tetragonal Be3CdSe4 in I-42m, (110) slab by r2SCAN+rVV10 → surface energy 0.60 J/m²
triclinic Ca15ScBO48Se15 in P1, (100) slab by DFT-r2SCAN → surface energy 0.25 J/m²
Rb2CeS3 in C2/m, (131) surface by r2SCAN+rVV10 → surface energy 0.40 J/m²
trigonal ordered Ge0.75Si0.25O2 in P3221, (01-11) slab by DFT-r2SCAN → surface energy 1.59 J/m²
LaAcAl2O6 in Fm-3m, (110) surface by DFT-r2SCAN (remark: may be polar) → surface energy 4.39 J/m²
BaSrSn in Pnma, (100) surface by DFT-PBEsol → surface energy 0.54 J/m²
Sr6MgTh6F30 in R-3, (02-21) surface by r2SCAN+rVV10 (remark: may be polar) → surface energy 0.72 J/m²
Zr4W3Mo3Re2 in P-6m2, (10-11) surface by DFT-r2SCAN → surface energy 3.06 J/m²
orthorhombic Au3Y in Cmcm, (131) slab by DFT-r2SCAN → surface energy 1.01 J/m²
hexagonal BeNi5Ge3 in P63/mcm, (10-10) slab, spin polarization neglected by DFT-r2SCAN → surface energy 1.11 J/m²
rhombohedral TiAlBiPbO6 in R3m, (11-26) slab by DFT-r2SCAN → surface energy 1.01 J/m²
hexagonal V2Nb3Ge3C in P63/mcm, (21-30) slab by r2SCAN+rVV10 → surface energy 2.36 J/m²
cubic AlBeCo2 in Fm-3m, (311) slab, spin polarization neglected by DFT-r2SCAN → surface energy 3.06 J/m²
monoclinic Mo7Hf in C2/m, (011) slab by DFT-r2SCAN → surface energy 2.83 J/m²
tetragonal V2La2NaKO8 in P4/nmm, (001) slab by DFT-r2SCAN → surface energy 0.18 J/m²
tetragonal Hf9Mg6N16 in P-42m, (110) slab by DFT-r2SCAN → surface energy 1.38 J/m²
hexagonal WSi2P2 in P63/mmc, (0001) slab by DFT-r2SCAN (remark: may be polar) → surface energy 1.62 J/m²
rhombohedral Sc5Tl3O12 in R-3, (40-41) slab by DFT-r2SCAN → surface energy 0.88 J/m²
triclinic Mo5TaHTe8 in P-1, (100) slab by DFT-r2SCAN → surface energy 0.30 J/m²
BaSr(O2)2 in C2/m, (100) surface by DFT-r2SCAN → surface energy 0.33 J/m²
hexagonal MoNaAs2 in P-6m2, (11-20) slab by r2SCAN+rVV10 → surface energy 0.67 J/m²
cubic Nb4Sc4Ba7KO24 in P-43m, (100) slab by DFT-r2SCAN → surface energy 1.07 J/m²
cubic GeSO6Se in P213, (111) slab by r2SCAN+rVV10 → surface energy 0.91 J/m²
orthorhombic CdLu2Se4 in Pnma, (111) slab by r2SCAN+rVV10 → surface energy 0.76 J/m²
RbReO4 in Pnma, (210) surface by r2SCAN+rVV10 → surface energy 0.24 J/m²
tetragonal SnPb4Au2Pt4Zr4Mg in I-4, (212) slab by r2SCAN+rVV10 (remark: perhaps lowered by a distortion) → surface energy 1.52 J/m²
orthorhombic SnInPd in Cmce, (201) slab by DFT-r2SCAN → surface energy 0.85 J/m²
cubic Ag3AsO4 in P-43n, (100) slab by DFT-r2SCAN → surface energy 0.46 J/m²
B2 PdLu, (211) slab by r2SCAN+rVV10 → surface energy 1.59 J/m²
trigonal BiSr4LiTe3 in P-3m1, (10-13) slab by r2SCAN+rVV10 (remark: may be polar) → surface energy 0.62 J/m²
trigonal Re2W3Ta2Sc2 in P-3m1, (02-21) slab by r2SCAN+rVV10 → surface energy 3.11 J/m²
tetragonal Sn2Bi2O7 in P41212, (100) slab by DFT-r2SCAN → surface energy 0.99 J/m²